{"compound": "Sn0.125Si0.875/Ge0.8125Si0.1875, strained to Ge (001)", "method": "HSE06+SOC", "computed E_g(second layer) [eV]": 0.824}